DFT results

DD-PBE0 on HSE06 geometries run on theta-Al₂O₃ (C2/m), N-for-O substitution (N_O), charge 0, spin 1/2, on the O site with 3 Al at a mean 1.79 Å, about Cs symmetry, nucleus: Al with 3 O at 1.75 to 1.79 Å and 1 N at 1.82 Å, 1.82 Å from the atom with the most spin, mean of 2 alike finished: quadrupole coupling eQVzz/h of ²⁷Al = 5.80 MHz, net spin on the atom (in its Voronoi cell) = 0.005 electrons
PBEsol on HSE06 geometries run on wurtzite AlN (P6₃mc), vacancy-O pair (V_N–O_N), charge -1, spin 1/2, about Cs symmetry, nucleus: Al with 3 N at 1.92 to 1.93 Å and 1 Al at 2.61 Å, 2.61 Å from the atom with the most spin finished: quadrupole coupling eQVzz/h of ²⁷Al = -6.21 MHz, net spin on the atom (in its Voronoi cell) = 0.044 electrons